r2SCAN+rVV10 run on AgIn₅S₈ in F4̄3m finished: volume per atom = 22.7 Å³/atom